Calculated properties

| formula | case | functional | remark | W 4f7/2 core-level shift with respect to W bound to 6 F atoms in gaseous WF₆ [eV] | W 4f7/2 final-state shift (screening part only) vs. W bonded to 6 F in WF₆(g) [eV] |
|---|---|---|---|---|---|
| hydroxylated monoclinic ZrO2(-111), with 4.5 bridging OH per nm² | W atom (bonded to 6 F, and to 2 O of the surface) of intact adsorbed WF6, coverage 0.75 per nm² | r²SCAN ΔSCF on r²SCAN+rVV10 geometries | not checked against measurements; a bond of the surface opens; less sure, as electrons probably drifted into a level that the hole pulls down; less sure for a transition metal in a compound | -3.86 | -2.25 |